First-principles data

formula; symmetry; case; theory; remark; result
hydroxylated hexagonal La2O3(0001), with 10.0 OH per nm²; -; "surface O atom (bonded to 2 La, and to Ti of the adsorbate; 0.1 Å below the adsorbate-free surface's top heavy atom) beside the adsorbed product of the step O-Ti(NMe2)3* + H2O → O-Ti(NMe2)2(OH)* + HNMe2 (earlier: Ti(NMe2)4 binds at O-H and loses NMe2 as HNMe2), coverage 0.83 per nm²"; HSE06 ΔSCF on r2SCAN+rVV10 geometries; "its lab check passed, but had no case like this; one of several forms of this termination; the surface is metastable, as it has a lower form; the substrate's O line converged slowly; the product may have lower forms; a little less sure, as it converged slowly"; EB(O 1s) − EB(substrate O 1s) 1.06 eV
Ga-Zn-O in the amorphous phase (Ga:Zn at. ratio 1:5); -; "Zn atom (bonded to 4 O; 2.67 Å from the defect) at interstitial H (charge +1; as a hydroxyl; nearest metals Zn at 2.5 Å, Ga at 2.5 Å, Zn at 2.5 Å, Zn at 2.6 Å and Zn at 2.7 Å)"; HSE06 on r2SCAN geometries; "such values missed their lab check; a learned potential made the glass"; ⁶⁷Zn NMR quadrupolar coupling parameter C_Q 32.6 MHz
zinc-blende silicon carbide; -; Pt_i, charge +2; GGA-PBEsol; from a small supercell, whose images affect the defect strongly; "Pt self-force constant along the softest principal axis 15.2 eV/Å²; on-site IFC of Pt (intermediate axis) 30.5 eV/Å²; on-site force constant of Pt along the stiffest direction 38.3 eV/Å²"
amorphous In-Ga-Zn oxide (In:Ga:Zn = 2:3:1); -; "O atom (neighbours Ga at 1.86 Å (which has 4 O), Ga at 1.91 Å (4 O), In at 2.10 Å (5 O); 1.48 Å from the defect) at an O vacancy (charge +2; the missing O was bonded to 1 In and 2 Ga; nearest metals Ga at 1.9 Å, In at 2.0 Å, Ga at 2.2 Å, In at 2.9 Å and Ga at 3.6 Å), 1 eV broadening, energy scale calibrated to ZnO's measured peak"; r2SCAN with a full core hole; "such values missed their lab check; a learned potential made the glass; includes a lasting rearrangement of the glass"; "O K-edge onset energy (σ = 0.25 Mb) 532.43 eV; centroid energy of the O K-edge absorption spectrum between 528 and 548 eV 538.66 eV; oxygen K-edge absorption peak energy (1st of 4 peaks) 533.7 eV; O K-edge absorption peak energy (2nd of 4 peaks) 535.7 eV; position of the 3rd of 4 oxygen K-edge X-ray absorption peaks 540.6 eV; energy position of peak 4 of 4 in the O K-edge X-ray absorption near-edge structure 546.1 eV"
Ni3Si; Pm-3m; Mo migration by the vacancy mechanism, on Ni's site, paired with a vacancy of Ni; PBEsol on r2SCAN geometries; "the same calculation in r2SCAN missed its lab check; an upper bound"; diffusion activation energy at constant vacancy concentration 0.80 eV
Ru(dmbd)(CO)3 adsorbed on Al-terminated RuAl(100) precovered with 1.2 dmbd per nm²; -; 1.61 nm² cell, dmbd: 2,3-dimethylbutadiene; RPBE//rev-vdW-DF2; the same calculation in rev-vdW-DF2 missed its lab check on clean surfaces; adsorption energy ΔE_ads (exothermic negative) 0.23 eV
amorphous In-Ga-Zn oxide (In:Ga:Zn = 2:1:1); -; "O atom (neighbours Zn at 1.96 Å (which has 4 O), In at 2.12 Å (6 O), In at 2.22 Å (6 O), In at 2.32 Å (5 O); 2.15 Å from the defect) at an O vacancy (charge 0; the missing O was bonded to 3 In and 1 Zn; nearest metals In at 1.8 Å, Zn at 2.1 Å, In at 2.3 Å, In at 2.3 Å and Ga at 3.3 Å), 1 eV broadening, energy scale calibrated to ZnO's measured peak"; r2SCAN with half a core hole; "not checked against measurements; a learned potential made the glass"; "oxygen K-edge photoabsorption cross section at peak 1 of 3 1.05 Mb; σ_peak (O K-edge, 2nd of 3 peaks) 0.85 Mb; maximum cross-section of the 3rd of 3 peaks in the O K-edge absorption spectrum 0.47 Mb"
amorphous InGaZnO4 with 6.9 OH per nm²; -; "O atom (in C4H13HfN2O; bonded to H and Hf; accepting an H bond from O) of the adsorbed product of the step O-Hf(NMe2)3* + H2O → O-Hf(NMe2)2(OH)* + HNMe2 (earlier: Hf(NMe2)4 binds at O-H and loses NMe2 as HNMe2), coverage 0.86 per nm²"; r2SCAN ΔSCF on r2SCAN+rVV10 geometries; "its lab check passed, but had no case like this; one small patch, and a learned potential made the glass; the surface is metastable, as it has a lower form; the product may have lower forms"; "O 1s binding energy (referenced to the vacuum level of the adsorbate-free surface, calibrated to one measured line) 536.13 eV; EB(O 1s) − EB(substrate O 1s) 1.58 eV; initial-state O 1s chemical shift referenced to the substrate signal 0.25 eV; O 1s final-state shift vs. the substrate line 1.33 eV"
(101) surface of α-cristobalite SiO2 with 4.9 Q³ silanols/nm²; -; "band of the O-H stretch of hydrogen-bonded OH bonded to Si (the higher in wavenumber of 2 such; one mode per cell) at the reacting site after the step O-SiMe3* + SiH(NMe2)3 → O-SiH(NMe2)2* + SiMe3(NMe2) (earlier: SiMe3(NMe2) binds at O-H and loses NMe2 as HNMe2), 1.6 nm² cell"; rev-vdW-DF2; "such values missed their lab check in r2SCAN+rVV10; the product may have lower forms"; harmonic frequency ω 3363 cm⁻¹
trimolybdenum silicide; Pm-3n; vacancy-mediated migration of Be, on Mo's site, paired with a vacancy of Mo; RPBE on r2SCAN geometries; "not checked against measurements; an upper bound; activation energies built on it missed their lab check"; "barrier to long-range 3D migration 1.32 eV; maximum saddle-point energy of the dopant-moving jumps, with the lowest dopant–vacancy pair as zero 0.39 eV"
oxidative-addition intermediate for RhH(PF3)3(g) + H2(g) → RhH3(PF3)3(g); -; singlet, with both the old and the new bonds; PBE0-D3(BJ)//ωB97X-D3(BJ); not checked against measurements; enthalpy at 298 K with respect to the infinitely separated reactants -37.4 kJ mol⁻¹
amorphous In-Ga-Zn oxide (In:Ga:Zn = 3:2:1); -; "In atom (bonded to 6 O; 3.94 Å from the defect) at interstitial H (charge +1; as a hydroxyl; nearest metals Zn at 2.4 Å, In at 2.5 Å, Zn at 2.5 Å, Ga at 2.6 Å and Zn at 2.7 Å)"; HSE06 on r2SCAN geometries; "such values missed their lab check, which had only other elements; a learned potential made the glass"; C_Q (e²qQ/h) of ¹¹⁵In 263 MHz
CoCp(CO)2 adsorbed on aminated monoclinic HfO2(001), with 3.8 bridging NH2 and 3.8 bridging OH per nm²; -; coverage 0.95 per nm², intact; rev-vdW-DF2//r2SCAN+rVV10; "not checked against measurements; the surface is metastable, as it has a lower form; at best metastable, as a reacted form is lower in r2SCAN+rVV10"; adsorbate binding energy Eb (more negative = stronger binding) -0.56 eV
Co(iPr-dad)2 adsorbed on Si-terminated CoSi2(111) precovered with 6.1 H per nm²; -; 1.49 nm² cell, iPr-dad: 1,4-diisopropyl-1,4-diazabutadiene; optB88-vdW//rev-vdW-DF2; the same calculation in rev-vdW-DF2 missed its lab check on clean surfaces; "adsorption energy ΔE_ads (exothermic negative) -1.61 eV; adsorption energy relative to that on the clean surface (positive = destabilized) 0.10 eV"
In-Ga-O in the amorphous phase (In:Ga at. ratio 3:1); -; O atom (bonded to 4 In at 2.06 to 2.27 Å), defect-free, quenched sample 5; LAK on r2SCAN geometries; "such values missed their lab check; a learned potential made the glass"; ¹⁷O C_Q -1.44 MHz
P-4m2 phase of InAlP2 in which germanium substitutes for 12.5% of the indium atoms (1.4×10²¹ dopants per cm³); -; ordered alloy, periodic array of neutral dopants, at the undoped r2SCAN lattice, no spin-orbit coupling; HSE06 on r2SCAN geometries; "not checked against measurements; a negative gap means that bands overlap"; theoretical doped-supercell band gap (filled to empty bands, sampled k-points) -0.012 eV
Sb-for-S substitution in a freestanding 1T-phase ZrS2 monolayer; -; -; HSE; not checked against measurements; neutral-defect formation energy with μ_Sb from solid Sb and μ_S from α-S 3.37 eV
(Zn, W) co-doped layered hexagonal GaN with 37.5% Zn and 12.5% W on the cation sites, layers held flat; -; stress-free, one quasi-random Ga24Zn18W6N48 cell; r2SCAN+rVV10; an electronic state is unsure; "mean atomic charge of Ga from Bader analysis 1.68 e; mean atomic charge of Zn from Bader analysis 1.13 e; mean atomic charge of W from Bader analysis 2.50 e; mean atomic charge of N from Bader analysis -1.58 e"
gas-phase dissociation Ti(tBu)(OMe)3⁺ → Ti(OMe)3⁺ + tBu; -; -; ωB97M-V//ωB97X-D3(BJ); not checked against measurements; E_diss at 0 K 1.64 eV
Mn substituting for Mo at the coincidence interface of tetragonal MoSi2(110) with O-terminated α-quartz SiO2(0001); -; substituting on the most open Mo site, one solute atom per 1.59 nm², matched at 9:7 surface cells, rotated by 19°, SiO2 strained by 4.4% and 4%; r²SCAN; "not checked against measurements; an idealized interface, with no sites tried inside the SiO2; the partner has distorted"; E_seg relative to a substitutional site in bulk MoSi2 (negative if bound) -1.06 eV
cobalt aluminide; Pm-3m; in tension along [221], other stresses relaxed; r²SCAN; -; small-strain Young's modulus 372 GPa
SiO2/GaN stack with interfaces on the polar GaN faces; -; "O atom (bonded to 4 Ga at 1.91 to 2.08 Å; 0.2 Å from the defect's centre; 1.4 Å into the GaN from the interface at the Ga face (0001) of GaN) at an N vacancy (charge +3; 1.3 Å into the GaN from the interface at the Ga face (0001) of GaN) in a stack"; PBEsol ΔSCF on HSE06 geometries; "atoms' shifts narrowly missed their lab check; one small model of the interface; includes a wider rearrangement of the stack; atoms move off their sites; not converged with the cell's size"; "O 1s CLS vs. the same atom with the defect absent 2.67 eV; initial-state term of ΔEB(O 1s) relative to the same atom in the defect-free model 3.82 eV"
aqueous-phase H2O2 oxidation of the SiH2(SiH3)-SiH3 cluster model of Si at its Si-Si bond; -; 4 further explicit waters, etchant at 1 mol/L, an alternative to the lowest path found, multistep oxidation; r2SCAN-D4/SMD//B3LYP-D4; "this method missed its lab check; a structure keeps a stray imaginary mode"; overall free-energy barrier ΔG‡ (25 °C, largest climb from the reactants or any earlier minimum) 91.1 kJ mol⁻¹
alpha-alumina; R-3c; Pt_i, charge -1, spin 1/2, about C1 symmetry, nucleus: Al with 5 O at 1.79 to 2.07 Å, 2.31 Å from the atom with the most spin; PBEsol on HSE06 geometries; "this charge is never the stable one; the isotropic part lacks core polarization"; "²⁷Al Fermi contact coupling A_iso 97.2 MHz; ²⁷Al anisotropic hyperfine constant b (A∥ = a + 2b) 4.64 MHz"